Simulation summary

With LAK on r²SCAN geometries, we obtain for InAs (F-43m) with Sc on 1.56% of the In sites (2.8×10²⁰ cm⁻³) (periodic array of neutral dopants, at the undoped r2SCAN+rVV10 lattice, no spin-orbit coupling) (remark: not checked against measurements) a first moment of the lowest Sc d conduction-band level above the VBM of 2.02 eV, a bottom of the first Sc d level in the conduction band relative to the valence band top of 1.94 eV, a top of the lowest Sc d level in the conduction band above the valence band edge of 2.11 eV, an occupancy of the lowest-energy Sc d-like state in the CB of 0.0 % and a share on Sc of the lowest Sc d level in the conduction band of 58 %.